DFT results

Formula & Case & Method & Remark & Result \\
\hline
amorphous InGaZnO4 (cooled at 270 K/ps) & O atom (bonded to 2 In, 1 Ga and 1 Zn; 3.66 Å from the defect) at an O vacancy (charge 0; the missing O was bonded to 2 In and 1 Ga; nearest metals In at 1.7 Å, In at 1.8 Å, Ga at 2.4 Å, Ga at 3.5 Å and In at 3.7 Å) & r2SCAN & such values missed their lab check; a learned potential made the glass; includes a lasting rearrangement of the glass & oxygen-17 quadrupolar coupling C_Q 2.16 MHz; quadrupole asymmetry parameter η 0.46 \\
amorphous In-Ga-Zn oxide (In:Ga:Zn = 2:1:1) & O atom (bonded to 1 Ga and 3 Zn; 2.82 Å from the defect) at interstitial H (charge -1; as H on metal; nearest metals Ga at 1.7 Å, Ga at 1.7 Å, Ga at 2.8 Å, Ga at 3.1 Å and Zn at 3.3 Å) & HSE06 on r2SCAN geometries & such values missed their lab check; a learned potential made the glass; usually not the lowest form at this charge; the sign means little, as η is near 1 & oxygen-17 quadrupolar coupling C_Q -2.34 MHz \\
amorphous InGaZnO_x (In/Ga/Zn molar ratio 4/2/3) & O atom (bonded to 3 In and 1 Ga; 3.94 Å from the defect) (the lower in coupling of 2 such) at an O vacancy holding two H (charge +2; as one H on metal and a hydroxyl; the missing O was bonded to 4 In; nearest metals In at 2.1 Å, In at 2.3 Å, In at 2.6 Å, In at 2.6 Å and In at 3.3 Å) & r2SCAN & such values missed their lab check; a learned potential made the glass & oxygen-17 quadrupolar coupling C_Q -1.85 MHz; quadrupole asymmetry parameter η 0.44 \\
amorphous InGaZnO_x (In/Ga/Zn molar ratio 1/1/4) & O atom (bonded to 2 In and 2 Zn; to 1 In and 3 Zn without the defect; 3.61 Å from the defect) at an O vacancy holding one H (charge -1; as H on metal; the missing O was bonded to 1 In and 3 Zn; nearest metals Zn at 1.6 Å, Zn at 1.8 Å, In at 2.0 Å, Zn at 2.1 Å and Zn at 3.5 Å) & HSE06 on r2SCAN geometries & such values missed their lab check; a learned potential made the glass; it may ionize in a larger cell; metals trap two of the electrons, and in HSE06 such forms are almost never as stable as charge +1 & oxygen-17 quadrupolar coupling C_Q -1.52 MHz \\
amorphous In-Ga-Zn oxide (In:Ga:Zn = 2:3:1) & O atom (bonded to 2 Ga and 1 Zn; to 2 Ga and 2 Zn without the defect; 2.46 Å from the defect) at an O vacancy holding one H (charge +1; as H on metal; the missing O was bonded to 1 In, 2 Ga and 1 Zn; nearest metals Ga at 2.0 Å, Ga at 2.2 Å, Zn at 2.2 Å, In at 2.6 Å and Ga at 2.9 Å) & r2SCAN & such values missed their lab check; a learned potential made the glass; includes a lasting rearrangement of the glass & oxygen-17 quadrupolar coupling C_Q 6.16 MHz; quadrupole asymmetry parameter η 0.19 \\
In-Ga-O in the amorphous phase (In:Ga at. ratio 1:1) & O atom (bonded to 2 In and 1 Ga; to 2 In and 2 Ga without the defect; 3.91 Å from the defect) at interstitial H (charge +1; as a hydroxyl; nearest metals In at 2.7 Å, In at 2.7 Å, Ga at 2.8 Å, In at 2.8 Å and In at 2.9 Å) & r2SCAN & such values missed their lab check; a learned potential made the glass; includes a lasting rearrangement of the glass & oxygen-17 quadrupolar coupling C_Q 4.92 MHz; quadrupole asymmetry parameter η 0.44 \\